magnesium yttrium germanide MgY₂Ge₂ (#127), -1.5% biaxial strain parallel to (100); PBEsol; D(E) averaged from about 0.2 eV below to about 0.2 eV above EF 0.297 states/eV per atom; elastic strain energy 5.028 meV per atom; average in-plane stress (tensile positive) -2.477 GPa
manganese nickel nitride MnNi₃N (#123); PBEsol; D(E) averaged from about 0.2 eV below to about 0.2 eV above EF 0.989 states/eV per atom; near-EF spin polarization -11.82 %; maximum site-projected spin moment 2.633 μB